Calculated properties

According to PET-OMat-S (machine-learned potential), Ti$_4$MoCAs$_4$ in P3m1 has an elastic stiffness coefficient c$_{44}$ of 82.02 GPa, a ν (Hill average) of 0.307, a v$_L$ (polycrystal) of 5.790 km s⁻¹, a v$_t$ (polycrystal) of 3.054 km s⁻¹ and a Debye temperature from elastic constants of 407.6 K.
According to r²SCAN, Hf$_2$GeO$_6$ in P$\bar{3}$m1 (in the unit cell of Hf$_2$ZrO$_6$) has a mean NN distance of 2.134 Å and a ⟨d$_{NN}$⟩ (Ge site, 8-fold coordination) of 2.132 Å.
According to MACE-MPA-0 (machine-learned potential), In$_4$AlP$_4$As in Imm2 has a Debye temperature from elastic constants of 293.8 K.
At the GGA-PBE level, Si$_5$Ge$_3$ in P$\bar{4}$3m ((111)-plane biaxial strain: +1.2%) shows an a of 5.602 Å, a volumetric mass density of 3.384 g/cm^3, a mean NN distance of 2.405 Å, a minimum distance from Ge to its nearest neighbors of 2.422 Å, a maximum distance from Ge to its first-shell neighbors of 2.440 Å and a strain perpendicular to the (111) plane of -0.432 %.
At the GGA-PBE level, Li$_2$VO$_2$ in C2/m (remark: doubtful: it includes the strain energy of another functional's geometry) shows a formation energy from the elements of -1.88 eV/atom.
According to LDA (VWN), TaCo in P$\bar{6}$m2 has an average DOS within approximately ±0.2 eV of the Fermi level of 1.534 states/eV per atom, an average band velocity magnitude at E$_F$ of 2.745 10⁵ m/s, a spin polarization near the Fermi level of -12.35 % and a maximum site-projected spin moment of 0.555 μB.
At the vdW-DF-C09 level, Nb$_4$SSe$_7$ in P3m1 (remark: doubtful) shows an average DOS within approximately ±0.4 eV of the Fermi level of 0.716 states/eV per atom.
According to GGA-PBEsol, Ta$_2$GaAl in Pmmm ((001)-plane biaxial strain: -0.75%) has an average DOS within approximately ±0.2 eV of the Fermi level of 0.388 states/eV per atom, an average band velocity magnitude at E$_F$ of 5.742 10⁵ m/s, an energy relative to the unstrained structure of 2.386 meV per atom and a mean in-plane stress (negative in compression) of -2.981 GPa.
According to GGA-PBE, HZO (HfZrO$_4$) in Pc has a m$_h$* (harmonic average over directions) of 1.820 m_0.
At the rev-vdW-DF2 level, Pd$_2$SnSi in Pmn2$_1$ shows a calculated energy band gap of 0.00 eV.
According to GGA-PBE, HfZr3O8 in Amm2 (+0.75% biaxial strain in the (001) plane) has an a of 3.642 Å, a unit cell dimension b of 7.280 Å, a c-axis lattice parameter of 10.50 Å, a volumetric mass density of 6.918 g/cm^3, a mean NN distance of 2.081 Å and a minimum distance from Hf to its nearest neighbors of 2.072 Å.
According to r2SCAN+D3(BJ), Mg$_2$Pb$_3$S$_4$Se in Imm2 (sheared by +2.25% between the [001] and [100] axes) has a calculated energy band gap of 1.04 eV.
According to RPBE, vacancy-ordered double perovskite rubidium hexabromostannate ((110)-plane biaxial strain: +1%) has an energy relative to the unstrained structure of 0.287 meV per atom and a mean in-plane stress (negative in compression) of 0.111 GPa.
According to GGA-PBE, MgZn$_4$Se$_5$ in R3m has a calculated E$_g$ (direct) of 1.451 eV.
At the LAK level, germania (GeO$_2$) in Pccn (+4.5% (001) biaxial strain, out-of-plane dimension fixed) shows a calculated E$_g$ (direct) of 3.345 eV. In experiments on unstrained GeO2 (rutile, P42/mnm), the optical gap is 5.35 eV (direct-allowed transition).
At the LDA level, Ti$_2$PtNiSi$_4$ in Pm ((001)-plane biaxial strain: +0.5%) shows a maximum distance from Ni to its first-shell neighbors of 2.369 Å and a strain perpendicular to the (001) plane of -0.498 %.